Calculated properties

compound & space group & case & theory & remark & result \\
\hline
Sc$_2$RuPt & P4/mmm & biaxial ε$_∥$ = +1%, (100) plane & r2SCAN meta-GGA & - & lowest optical phonon at the zone centre (negative if imaginary) 122.7 cm⁻¹ \\
Ba2AgCu & R3m & - & BEEF-vdW & - & lowest optical phonon at the zone centre (negative if imaginary) 49.32 cm⁻¹ \\
Sc4ZrN4 & I4/m & - & DFT (PBEsol) & - & lowest optical phonon at the zone centre (negative if imaginary) 196.4 cm⁻¹; resistivity from phonons at 300 K (in the basal plane) 20.10 μΩ cm; resistivity from phonons at 300 K (along c) 31.84 μΩ cm; electron-phonon coupling constant λ 0.251; electrons' mean free path at 300 K 9.688 nm \\
Sr$_2$SnPbSi & Pm & biaxial ε$_∥$ = +1.2%, (010) plane & DFT (PBEsol) & - & lowest optical phonon at the zone centre (negative if imaginary) 50.03 cm⁻¹ \\
Rb4TeSeS4 & Cm & on the lattice of Cs4TeSeS4 & HSE06 hybrid DFT & - & lowest optical phonon at the zone centre (negative if imaginary) 22.08 cm⁻¹ \\
Y2CuGa & Fm-3m & - & HSE06 hybrid DFT & - & lowest optical phonon at the zone centre (negative if imaginary) 78.56 cm⁻¹ \\
WAu5 & R32 & - & EAM (force field) & - & lowest optical phonon at the zone centre (negative if imaginary) 49.39 cm⁻¹ \\
Cs$_3$ZnF$_6$ & P-1 & - & PET-MAD-S 1.6 (machine-learned potential) & doubtful & lowest optical phonon at the zone centre (negative if imaginary) 30.85 cm⁻¹ \\